Simulation summary

(101)-oriented NiCuIn₄ surface [P4/mmm], 3.6 Å thick film by PET-OMat-S (machine-learned potential) => surface energy 0.6 J m-2
(11-20)-oriented YGaGe surface [P3m1], 8.2 Å thick film by HISS (remark: doubtful: it includes the strain energy of another functional's geometry) => surface energy 1.0 J m-2
(010)-oriented Ca₂PdAu surface [P2₁/m], 4.5 Å thick film by DFT-r2SCAN => surface energy 0.9 J m-2
(110)-oriented Ba₂SrIn surface [I-4], 10.0 Å thick film by PET-OMat-S (machine-learned potential) => surface energy 0.3 J m-2
(11-20)-oriented Co₅Pd₃ surface [R3m], 6.5 Å thick film by MEAM (force field) => surface energy 2.0 J m-2
(001)-oriented V₄Al₅ surface [I4/mmm], 7.1 Å thick film by rev-vdW-DF2 (remark: doubtful: it includes the strain energy of another functional's geometry) => surface energy 1.9 J m-2
(110)-oriented Pb₃SnS₂Se₂ surface [P4/mmm], 14.9 Å thick film by PET-OMat-S (machine-learned potential) => surface energy 0.2 J m-2
Tl2MnSiSe4 [I-42m], (100) surface, 7.9 Å film by DFT-r2SCAN (remark: not the ground state) => surface energy 0.2 J m-2
(100)-oriented CuSnBiTe₃ surface [P2₁/m], 9.0 Å thick film by DFT-HSE06 (remark: doubtful: it includes the strain energy of another functional's geometry) => surface energy 0.2 J m-2
(001)-oriented Hf₂BN surface [Cmcm], 9.5 Å thick film by DFT-HSE06 (remark: doubtful: it includes the strain energy of another functional's geometry) => surface energy 2.8 J m-2
(110)-oriented Au₂Ag₃Cu₂ surface [Cmmm], 12.0 Å thick film by DFT-HSE06 (remark: doubtful: it includes the strain energy of another functional's geometry) => surface energy 1.0 J m-2
(010)-oriented W₃B surface [Cmcm], 4.6 Å thick film by PET-MAD-S 1.6 (machine-learned potential) => surface energy 3.3 J m-2
(110)-oriented FeCoAl₂ surface [Fm-3m], 4.0 Å thick film by PBEsol+SOC => surface energy 2.3 J m-2
(100)-oriented In₄GaP₃As₂ surface [Imm2], 8.3 Å thick film by PET-OMAD-S (machine-learned potential) => surface energy 0.6 J m-2
(110)-oriented La₄AgIn surface [P4/mmm], 5.5 Å thick film by DFT-r2SCAN => surface energy 0.7 J m-2
(001)-oriented Au₂GeSb surface [Pmmn], 14.8 Å thick film by DFT-HSE06 (remark: doubtful: it includes the strain energy of another functional's geometry) => surface energy 0.3 J m-2